Simulation summary

Crystal; Space group; System; Functional; Interatomic separation r(F-Zn) for the 3 Zn atoms closest to F [Å]; F–Zn bond-stretching stiffness for each of the 3 Zn atoms closest to F [eV/Å²]; Nearest-neighbor F–Ga distance [Å]; Bond-stretching force constant k between F and its nearest Ga neighbor [eV/Å²]
ZnInGaO4 (indium gallium zinc oxide); R3m, #160; F substituting for O (F_O), ordered arrangement assumed, charge q = +1, O-site local environment: 1 × Ga, 3 × Zn; r²SCAN; 2.13; 1.4; 2.40; -1.4